Computed values

crystal & symmetry & method & interband ε2 (3 eV) & interband ε2 (5 eV) \\
\hline
YRhBi & Pnma & r²SCAN & 14 & 8.9 \\